RuCl₂(CO)/RuAl(100) (Al-terminated) / rev-vdW-DF2 / shortest interfacial Ru–Al bond, adsorbate Ru to surface Al 2.41 angstrom / shortest interfacial C–Al bond, adsorbate C to surface Al 2.43 angstrom / shortest interfacial O–Al bond, adsorbate O to surface Al 2.04 angstrom / shortest interfacial Cl–Al bond, adsorbate Cl to surface Al 2.27 angstrom / length of the Ru–C bond in the adsorbed state 1.78 angstrom / length of the C–O bond in the adsorbed state 1.24 angstrom